- cobalt palladium silicide Co2PdSi2 [P3m1]: PBEsol average volume per atom 13.2 A^3/atom